## intermetallic HfNb2Au in P4/mmm, #123
PET-OMat-S (machine-learned potential) results
formation energy per atom: -0.03 eV/atom

## indium vanadium nickel selenide (In3VNi2Se6) in P-62m, #189
LDA results
formation energy per atom: -0.25 eV/atom

## ScBrI2 in Cm
BEEF-vdW results
formation energy per atom: -1.50 eV/atom

## Y3ScS6 in Cm
r2SCAN+D3(BJ) results
formation energy per atom: -2.35 eV/atom

## Sr2Mg2Ag4AlIn3 in Cm
AM05 results
remark: doubtful: it includes the strain energy of another functional's geometry
formation energy per atom: -0.26 eV/atom

## As3 Li1 O8 in C2/m, #12
PBEsol results
formation energy per atom: -1.30 eV/atom

## intermetallic CuNi4Al5 in P4/mmm, #123
rSCAN results
formation energy per atom: -0.60 eV/atom

## C3 Hf2 N1 V2 in Pmmm, #47
r2SCAN results
formation energy per atom: -0.93 eV/atom

## Ca2 N1 O3 Ta1 in Cmcm, #63
WC results
remark: doubtful: it includes the strain energy of another functional's geometry
formation energy per atom: -2.76 eV/atom

## lanthanum gallium silicide (La4Ga3Si5) in Cm, #8
r2SCAN+SOC results
remark: doubtful: it includes the strain energy of another functional's geometry
formation energy per atom: -0.77 eV/atom

## Au2 P1 Rb1 S4 in I222, #23
WC results
formation energy per atom: -0.43 eV/atom

## intermetallic Mg2Y3Sn in P-3m1, #164
optB86b-vdW results
formation energy per atom: -0.37 eV/atom

## Ag2 S1 Si1 Te3 Zn1 in Cm, #8
PET-MAD-S 1.6 (machine-learned potential) results
formation energy per atom: -0.29 eV/atom

## ScGaAlN3 in I4mm
PBEsol results
formation energy per atom: -1.14 eV/atom

## L21 TaNi2Al
MACE-MPA-0 (machine-learned potential) results
formation energy per atom: -0.44 eV/atom

## tantalum boride (TaB4) in P63/mmc, #194
r2SCAN results
formation energy per atom: -0.25 eV/atom